Calculated properties

* O2 Pb1 S1 Ti1 (P4/mmm, tetragonal): LDA energy of formation -2.0 eV/atom
* Co1 Ge1 (P63/mmc, hexagonal): PBE (remark: doubtful: it includes the strain energy of another functional's geometry) energy of formation -0.1 eV/atom
* Ge1 Si13 (Cm, monoclinic): WC (remark: doubtful: it includes the strain energy of another functional's geometry) energy of formation 0.0 eV/atom
* Ge1 N4 Si1 Zn2 (Pc, monoclinic): PBEsol (remark: doubtful) energy of formation -0.6 eV/atom